Crystal, Symmetry, Functional, Calculated minimum direct energy gap [eV]
CsAgO2, Cmcm, HSE, 3.029